AlB2-type HfB₂ [P6/mmm], substitutional Cr impurity at the Hf site, 12.5% Cr-doped by r²SCAN → electronic DOS in a window of about ±0.4 eV centered on the Fermi energy 0.200 states/eV per atom
orthorhombic GaNaCl₄ [P2₁2₁2₁], substitutional Cd impurity at the Na site, 1 of 4 replaced by r²SCAN (remark: doubtful: it includes the strain energy of another functional's geometry) → energy of substitution 3.5 eV